Computed values

Ba1 Ga4 Pt3 [P4/mmm, #123]
functional: hybrid DFT (HSE06)
D(E) averaged from about 0.2 eV below to about 0.2 eV above E$_{F}$: 0.365 states/eV per atom
G$_{VRH}$: 23.03 GPa
E$_{Hill}$: 63.35 GPa
stiffness matrix element C11: 134.2 GPa
stiffness matrix element C12: 44.44 GPa
stiffness matrix element C13: 73.01 GPa

Al3 Nb1 Ti2 [P$\bar{3}$m1, #164]
functional: TPSS
D(E) averaged from about 0.2 eV below to about 0.2 eV above E$_{F}$: 0.647 states/eV per atom

Cu1 Rh1 Sc1 Zr1 [F$\bar{4}$3m, #216], ε$_{biax}$ = +2.25% in the (001) plane
functional: BLYP
D(E) averaged from about 0.2 eV below to about 0.2 eV above E$_{F}$: 0.786 states/eV per atom
mean Fermi velocity ⟨v$_{F}$⟩: 3.702 10⁵ m/s

Hg1 Ni1 [Pm$\bar{3}$m, #221], ε$_{biax}$ = -1.5% in the (001) plane
functional: DFT-PBEsol
D(E) averaged from about 0.2 eV below to about 0.2 eV above E$_{F}$: 0.610 states/eV per atom
mean Fermi velocity ⟨v$_{F}$⟩: 5.388 10⁵ m/s
energy difference ΔE with respect to the unstrained lattice: 0.864 meV atom⁻¹
average in-plane stress (tensile positive): -0.506 GPa

Ba2 Zn3 [R$\bar{3}$m, #166], in the unit cell of Ba$_{2}$Au$_{3}$
functional: DFT (r2SCAN)
D(E) averaged from about 0.2 eV below to about 0.2 eV above E$_{F}$: 1.050 states/eV per atom
unscreened plasma energy averaged over polarisation directions: 2.648 eV
intraband plasma frequency ω$_{p}$ (E ∥ ab): 2.818 eV
intraband plasma energy for polarisation parallel to the c axis: 2.271 eV
directionally averaged resistivity–mean free path product: 23.13 10⁻¹⁶ Ω m²
ρλ perpendicular to the c-axis: 19.86 10⁻¹⁶ Ω m²

Sn2 Y1 Zn1 [P4/nmm, #129]
functional: DFT-PBEsol
D(E) averaged from about 0.2 eV below to about 0.2 eV above E$_{F}$: 0.412 states/eV per atom

ordered CdS$_{0.2}$Se$_{0.8}$ [I4/mmm, #139]
functional: WC
D(E) averaged from about 0.2 eV below to about 0.2 eV above E$_{F}$: 0.290 states/eV per atom

L12 Pt$_{3}$Ag
functional: BEEF-vdW
D(E) averaged from about 0.2 eV below to about 0.2 eV above E$_{F}$: 0.996 states/eV per atom
unscreened plasma energy averaged over polarisation directions: 6.167 eV
directionally averaged resistivity–mean free path product: 6.993 10⁻¹⁶ Ω m²